Calculated properties

| crystal | case | method | remark | result |
|---|---|---|---|---|
| non-crystalline In$_2$O$_3$ | O atom (of those within 4 Å) whose 1s level changes most at interstitial H (charge -1) | LAK on r2SCAN geometries | such values missed their lab check; a learned potential made the glass; some sites aren't minima in HSE06; some sites include a lasting rearrangement of the glass; most sites probably have a lower form | size of the quadrupole coupling C_Q of ¹⁷O (mean over 28 sites) 2.92 MHz; size of the quadrupole coupling C_Q of ¹⁷O (lowest of 28 sites) 0.91 MHz; size of the quadrupole coupling C_Q of ¹⁷O (highest of 28 sites) 4.36 MHz; scatter (1σ) of the size of the quadrupole coupling C_Q of ¹⁷O (over 28 sites) 0.97 MHz; size of the quadrupole coupling C_Q of ¹⁷O (mean over the 10 sites where it's bonded to 3 In) 3.84 MHz; size of the quadrupole coupling C_Q of ¹⁷O (mean over the 18 sites where it's bonded to 4 In) 2.42 MHz |
| amorphous In-Ga oxide (In:Ga = 1:2) | O atom (of those within 4 Å) whose 1s level changes most at an O vacancy (charge 0) | LAK on r2SCAN geometries | such values missed their lab check; a learned potential made the glass; some sites may ionize in a larger cell; some sites include a lasting rearrangement of the glass | size of the quadrupole coupling C_Q of ¹⁷O (mean over 33 sites) 4.36 MHz; size of the quadrupole coupling C_Q of ¹⁷O (lowest of 33 sites) 1.60 MHz; size of the quadrupole coupling C_Q of ¹⁷O (highest of 33 sites) 6.86 MHz; scatter (1σ) of the size of the quadrupole coupling C_Q of ¹⁷O (over 33 sites) 1.23 MHz; size of the quadrupole coupling C_Q of ¹⁷O (mean over the 4 sites where it's bonded to 3 Ga) 5.13 MHz; size of the quadrupole coupling C_Q of ¹⁷O (mean over the 9 sites where it's bonded to 2 In and 1 Ga) 4.22 MHz |
| non-crystalline In-Zn oxide of metal composition In:Zn = 1:5 | O atom (of those within 4 Å) whose 1s level changes most at an O vacancy (charge +2) | HSE06 on r2SCAN geometries | such values missed their lab check; a learned potential made the glass; some sites aren't minima in HSE06; some sites include a lasting rearrangement of the glass | size of the quadrupole coupling C_Q of ¹⁷O (mean over the 9 sites where it's bonded to 4 Zn) 2.12 MHz |
| non-crystalline In-Ga oxide of metal composition In:Ga = 1:1 | O atom (of those within 4 Å) whose 1s level changes most at an O vacancy holding two H (charge 0) | LAK on r2SCAN geometries | such values missed their lab check; a learned potential made the glass; some sites include a lasting rearrangement of the glass | size of the quadrupole coupling C_Q of ¹⁷O (mean over 8 sites) 3.57 MHz; size of the quadrupole coupling C_Q of ¹⁷O (lowest of 8 sites) 1.72 MHz; size of the quadrupole coupling C_Q of ¹⁷O (highest of 8 sites) 5.54 MHz; scatter (1σ) of the size of the quadrupole coupling C_Q of ¹⁷O (over 8 sites) 1.20 MHz |
| a-In–Ga–Zn–O with cation ratio In:Ga:Zn = 2:2:1 | hydroxyl's O at interstitial H (charge +1) | LAK on r2SCAN geometries | such values missed their lab check; a learned potential made the glass; some sites include a lasting rearrangement of the glass | size of the quadrupole coupling C_Q of ¹⁷O (mean over the 4 sites where it's bonded to 3 In) 4.54 MHz |
| non-crystalline In-Zn oxide of metal composition In:Zn = 1:3 | O atom (of those within 4 Å) whose 1s level changes most at an O vacancy holding one H (charge -1; with two electrons trapped on metals) | DFT-r2SCAN | such values missed their lab check; a learned potential made the glass; most sites may ionize in a larger cell; some sites aren't minima in HSE06; some sites include a lasting rearrangement of the glass; most sites are probably less stable than at charge +1 | size of the quadrupole coupling C_Q of ¹⁷O (mean over the 3 sites where it's bonded to 1 In and 3 Zn) 2.50 MHz; size of the quadrupole coupling C_Q of ¹⁷O (mean over the 3 sites where it's bonded to 3 Zn) 3.97 MHz; size of the quadrupole coupling C_Q of ¹⁷O (mean over the 5 sites where it's bonded to 4 Zn) 2.43 MHz |
| amorphous Ga-Zn oxide (Ga:Zn = 1:5) | O atom (of those within 4 Å) whose 1s level changes most at an O vacancy holding two H (charge 0) | DFT-r2SCAN | such values missed their lab check; a learned potential made the glass; most sites include a lasting rearrangement of the glass | size of the quadrupole coupling C_Q of ¹⁷O (mean over 8 sites) 3.82 MHz; size of the quadrupole coupling C_Q of ¹⁷O (lowest of 8 sites) 1.32 MHz; size of the quadrupole coupling C_Q of ¹⁷O (highest of 8 sites) 5.45 MHz; scatter (1σ) of the size of the quadrupole coupling C_Q of ¹⁷O (over 8 sites) 1.37 MHz; size of the quadrupole coupling C_Q of ¹⁷O (mean over the 3 sites where it's bonded to 1 Ga and 2 Zn) 4.63 MHz; size of the quadrupole coupling C_Q of ¹⁷O (mean over the 3 sites where it's bonded to 3 Zn) 4.37 MHz |
| non-crystalline In-Ga oxide of metal composition In:Ga = 3:1 | O atom (of those within 4 Å) whose 1s level changes most at an O vacancy holding two H (charge 0) | DFT-r2SCAN | such values missed their lab check; a learned potential made the glass | size of the quadrupole coupling C_Q of ¹⁷O (mean over 8 sites) 3.51 MHz; size of the quadrupole coupling C_Q of ¹⁷O (lowest of 8 sites) 1.76 MHz; size of the quadrupole coupling C_Q of ¹⁷O (highest of 8 sites) 5.74 MHz; scatter (1σ) of the size of the quadrupole coupling C_Q of ¹⁷O (over 8 sites) 1.74 MHz |
| amorphous In-Ga-Zn oxide (In:Ga:Zn = 1:4:1) | O atom (of those within 4 Å) whose 1s level changes most at interstitial H (charge -1) | DFT-r2SCAN | such values missed their lab check; a learned potential made the glass; some sites include a lasting rearrangement of the glass; most sites probably have a lower form | size of the quadrupole coupling C_Q of ¹⁷O (mean over 32 sites) 4.48 MHz; size of the quadrupole coupling C_Q of ¹⁷O (lowest of 32 sites) 1.78 MHz; size of the quadrupole coupling C_Q of ¹⁷O (highest of 32 sites) 6.26 MHz; scatter (1σ) of the size of the quadrupole coupling C_Q of ¹⁷O (over 32 sites) 1.19 MHz; size of the quadrupole coupling C_Q of ¹⁷O (mean over the 6 sites where it's bonded to 2 Ga and 1 Zn) 5.14 MHz; size of the quadrupole coupling C_Q of ¹⁷O (mean over the 4 sites where it's bonded to 3 Ga) 5.15 MHz |
| non-crystalline Ga-Zn oxide of metal composition Ga:Zn = 5:1 | O atom (of those within 4 Å) whose 1s level changes most at an O vacancy (charge +2) | DFT-r2SCAN | such values missed their lab check; a learned potential made the glass; some sites include a lasting rearrangement of the glass | size of the quadrupole coupling C_Q of ¹⁷O (mean over the 5 sites where it's bonded to 3 Ga and 1 Zn) 3.08 MHz |
| non-crystalline In-Zn oxide of metal composition In:Zn = 1:1 | O atom (of those within 4 Å) whose 1s level changes most at an O vacancy (charge +2) | DFT-r2SCAN | such values missed their lab check; a learned potential made the glass; some sites aren't minima in HSE06; some sites include a lasting rearrangement of the glass | size of the quadrupole coupling C_Q of ¹⁷O (mean over 32 sites) 3.15 MHz; size of the quadrupole coupling C_Q of ¹⁷O (lowest of 32 sites) 1.43 MHz; size of the quadrupole coupling C_Q of ¹⁷O (highest of 32 sites) 6.99 MHz; scatter (1σ) of the size of the quadrupole coupling C_Q of ¹⁷O (over 32 sites) 1.34 MHz; size of the quadrupole coupling C_Q of ¹⁷O (mean over the 9 sites where it's bonded to 2 In and 2 Zn) 2.64 MHz; size of the quadrupole coupling C_Q of ¹⁷O (mean over the 4 sites where it's bonded to 3 In) 5.44 MHz |
| amorphous InGaZnO4 of low density (4.75 g/cm³) | O atom (of those within 4 Å) whose 1s level changes most at an O vacancy (charge +2) | DFT-r2SCAN | such values missed their lab check; a learned potential made the glass; some sites aren't minima in HSE06; some sites include a lasting rearrangement of the glass | size of the quadrupole coupling C_Q of ¹⁷O (mean over the 6 sites where it's bonded to 1 In and 2 Ga) 5.08 MHz |